(100) surface of silicon, initially bare with p(2×2) buckled dimers, after addition of 10.2 chlorine atoms per square nanometer, one impact of a neutral 35 eV Ar atom, 0° incidence (along the normal), aimed 0.1 Å from the top Si atom, passing an Cl 1.0 Å above the top at 1.85 Å and an Si at the top at 0.10 Å, slab temperature 0 K, at the time the force on the projectile peaks by r2SCAN+rVV10 on r2SCAN geometries (remark: not checked against measurements; one trajectory, not a mean) -> potential energy (relative to the slab at rest and the projectile far away) 20.51 eV